Simulation summary

reaction Ru(cymene)(chd)* → Ru(cyclo[CH2CHCHCHCHCH])(cymene)* + H* on Ru(0001) precovered with 7.5 O per nm², 1.59 nm² cell, chd: 1,3-cyclohexadiene, cymene: p-cymene by harmonic transition-state theory on rev-vdW-DF2 (remark: this method missed its lab check on clean surfaces' barriers; any barrier to entering the layer is left out; may be too fast, as any rise to the separated fragments isn't counted) -> log₁₀ of the reaction probability per gas-surface collision at 300 °C, without blocking by the layer 0.0
the reaction H2* → 2 H* on Ir(111) precovered with 7.8 NH per nm², 1.03 nm² cell by harmonic transition-state theory on rev-vdW-DF2 (remark: this method missed its lab check on clean surfaces' barriers; the layer has a lower arrangement that the search missed; the barrier may be too high, as the path starts above the reactants' lowest state; counts from the reactant's rearranged layer; the top may be too high, as its layer is in a higher form than the reactant's; the saddle is mainly another motion than the bond's breaking) -> log₁₀ of the reaction probability per gas-surface collision at 300 °C, without blocking by the layer -5.1
reaction H2* → 2 H* on Si-terminated MnP-type RhSi(011) (axes b < a < c) precovered with 15.2 H per nm², periodic surface cell of 1.58 square nanometres by harmonic transition-state theory on rev-vdW-DF2 (remark: this method missed its lab check on clean surfaces' barriers; any barrier to entering the layer is left out) -> log₁₀ of the reaction probability per gas-surface collision at 300 °C, without blocking by the layer -4.0
H loss from adsorbed CH3OH to give CH3O* and H* on Mo(321) after preadsorption of 2.4 C5H5 per nm², periodic surface cell of 1.67 square nanometres by harmonic transition-state theory on optB88-vdW//rev-vdW-DF2 (remark: the same calculation in rev-vdW-DF2 missed its lab check on clean surfaces' barriers; the layer has a lower arrangement that the search missed; any barrier to entering the layer is left out) -> log₁₀ of the reaction probability per gas-surface collision at 300 °C, without blocking by the layer 0.0
reaction Ru(Me-amd)2(CO)2* → Ru(Me-amd)(CO)2* + Me-amd* on Al-terminated RuAl(100) precovered with 2.5 CH3 per nm², 1.61 nm² cell, Me-amd: N,N'-dimethylacetamidinate by harmonic transition-state theory on rev-vdW-DF2 (remark: this method missed its lab check on clean surfaces' barriers; the barrier may be far too high, as the path may not begin at the reactant's lowest pose; any barrier to entering the layer is left out; DFT didn't follow the whole path; may be too fast, as any rise to the separated fragments isn't counted) -> log₁₀ of the reaction probability per gas-surface collision at 300 °C, without blocking by the layer 0.0
dissociation of adsorbed NH3 into NH2* and H* on Rh(111) bearing 1.3 hexafluoroacetylacetonate per nm², 1.57 nm² cell, hfac: hexafluoroacetylacetonate by harmonic transition-state theory on rev-vdW-DF2 (remark: this method missed its lab check on clean surfaces' barriers; any barrier to entering the layer is left out) -> log₁₀ of the reaction probability per gas-surface collision at 300 °C, without blocking by the layer -3.5
reaction SiH3N(CH3)2* → N(CH3)2* + SiH3* on Si-terminated PtSi(011) (axes b < a < c) precovered with 3.8 N(CH3)2 per nm², periodic surface cell of 1.58 square nanometres by harmonic transition-state theory on optB88-vdW//rev-vdW-DF2 (remark: the same calculation in rev-vdW-DF2 missed its lab check on clean surfaces' barriers; any barrier to entering the layer is left out; may be too fast, as any rise to the separated fragments isn't counted) -> log₁₀ of the reaction probability per gas-surface collision at 300 °C, without blocking by the layer -6.8
reaction SiH3CH3* → CH3* + SiH3* on Si-terminated NbSi2(10-12) precovered with 7.8 CH3 per nm², periodic surface cell of 1.53 square nanometres by harmonic transition-state theory on r2SCAN+rVV10//rev-vdW-DF2 (remark: the same calculation in rev-vdW-DF2 missed its lab check on clean surfaces' barriers; the barrier may be far too high, as the path may not begin at the reactant's lowest pose; the surface itself rearranges; the layer rearranges into a higher form than its reference, and a lower one may exist; may include a further rebuilding of the surface; only an estimate, as no saddle converged) -> log₁₀ of the reaction probability per gas-surface collision at 300 °C, without blocking by the layer -14.9
reaction MoO2Br2* → MoO2Br* + Br* on Si-terminated Mo3Si(110) precovered with 3.7 N(CH3)2 per nm², periodic surface cell of 1.35 square nanometres by harmonic transition-state theory on RPBE//rev-vdW-DF2 (remark: the barrier may be too high, as the path starts above the reactants' lowest state; the layer rearranges into a higher form than its reference, and a lower one may exist; the search may have missed a lower arrangement of the layer; may be too fast, as any rise to the separated fragments isn't counted) -> log₁₀ of the reaction probability per gas-surface collision at 300 °C, without blocking by the layer -13.2
dissociation of adsorbed H2 into 2 adsorbed H on Co/Si-terminated CoSi(100) precovered with Cl at 8.5 atoms/nm², periodic surface cell of 1.17 square nanometres by harmonic transition-state theory on r2SCAN+rVV10//rev-vdW-DF2 (remark: the same calculation in rev-vdW-DF2 missed its lab check on clean surfaces' barriers; the surface itself rearranges; any barrier to entering the layer is left out; the slab's lower magnetic state isn't used) -> log₁₀ of the reaction probability per gas-surface collision at 300 °C, without blocking by the layer -1.2
dissociation of SiH3CH3* into SiH2CH3* and H* on the Si-terminated (112) surface of tetragonal WSi2 precovered with 14.5 Si/nm², periodic surface cell of 1.24 square nanometres by harmonic transition-state theory on RPBE//rev-vdW-DF2 (remark: the surface itself rearranges; the layer rearranges into a lower form than its reference; the search may have missed a lower arrangement of the layer) -> log10 of the fraction of gas-phase collisions with the surface that lead to reaction at 300 °C -7.5
the reaction Ni(CH2CHCH2)(Cp)* → Ni(CH2CHCH2)* + (Cp)* on Ni/Si-terminated NiSi(111) precovered with 2.6 N(CH3)2 per nm², 1.16 nm² cell by harmonic transition-state theory on r2SCAN+rVV10//rev-vdW-DF2 (remark: the same calculation in rev-vdW-DF2 missed its lab check on clean surfaces' barriers; the barrier may be too high, as the path starts above the reactants' lowest state; the layer rearranges into a higher form than its reference, and a lower one may exist; any barrier to entering the layer is left out; may be too fast, as any rise to the separated fragments isn't counted) -> log₁₀ of the reaction probability per gas-surface collision at 300 °C, without blocking by the layer -0.9